First-principles data

Q: What does rev-vdW-DF2 give for C2 Hf2 Si1 Ta1 (#156) (in the TaTi₂C₂Si lattice)?
A: The N(E) within ~0.4 eV of E_F is 0.284 states/eV per atom.

Q: What does optB86b-vdW give for ReTiMo2Te8 (Pmm2) (+3.38% shear strain between [100] and [010])?
A: The N(E) within ~0.4 eV of E_F is 0.609 states/eV per atom.

Task: estimate the DFT (PBE) result for K3W4O12 (Im-3m) (at 16 GPa) (remark: doubtful).
Answer: N(E) within ~0.4 eV of E_F 0.167 states/eV per atom

Q: What does PBEsol+SOC give for ScCu6Al6 (Immm)?
A: The N(E) within ~0.4 eV of E_F is 0.299 states/eV per atom.

Task: estimate the DFT (PBE) result for Fe3CoNi8 (P2/m) (+3% biaxial strain in the (010) plane, other dimensions held).
Answer: N(E) within ~0.4 eV of E_F 0.773 states/eV per atom, electron spin polarization in an energy window around E_F -55.56 % and largest local magnetic moment (spin contribution) 2.925 μB

Q: What does DFT (PBE) give for Nb₇Co₆ mu phase?
A: The N(E) within ~0.4 eV of E_F is 1.118 states/eV per atom.

Task: estimate the rev-vdW-DF2 result for Nb5 Pt3 Si8 (#6).
Answer: N(E) within ~0.4 eV of E_F 0.462 states/eV per atom

Task: estimate the DFT (PBE) result for Cu1 Ni2 Sn1 (#156) (under biaxial strain of -1.5% in the (0001) plane).
Answer: N(E) within ~0.4 eV of E_F 0.580 states/eV per atom, strain energy E_s 5.666 meV atom⁻¹ and direction-averaged in-plane stress σ_ip (positive for tension) -4.599 GPa

Task: estimate the DFT (PBE) result for C5 Ge1 Si5 Sn1 (#156) (under biaxial strain of -0.5% in the (0001) plane).
Answer: N(E) within ~0.4 eV of E_F 0.126 states/eV per atom, strain energy E_s 0.654 meV atom⁻¹ and direction-averaged in-plane stress σ_ip (positive for tension) -1.769 GPa

Q: What does DFT (LDA) give for Ge2 In1 Sb1 Te5 (#156) (ordered P3m1 structure with 10% unlike-atom pairs)?
A: The N(E) within ~0.4 eV of E_F is 0.341 states/eV per atom.

Q: What does DFT (PBE) give for KCo2Hg9 (P6/mmm) (-1% uniaxial strain along [1-100])?
A: The N(E) within ~0.4 eV of E_F is 0.726 states/eV per atom, the electron spin polarization in an energy window around E_F is -46.87 %, the largest local magnetic moment (spin contribution) is 1.310 μB, the strain energy E_s is 0.201 meV atom⁻¹ and the applied uniaxial stress (σ > 0 for tension) is -0.255 GPa.

Q: What does PBE+SOC give for C2 Nb1 Si1 (#156)?
A: The N(E) within ~0.4 eV of E_F is 0.410 states/eV per atom.